| Compound | System | Functional | Remark | Ni impurity moment [μ_B] |
|---|---|---|---|---|
| Ni at the Σ9 symmetric tilt GB in fcc Rh with boundary plane (221) and tilt axis [1-10] | substitutional at Rh site, 2.31 solute atoms/nm² | PBEsol | the functionals differ on the solute's moment | 0.00 |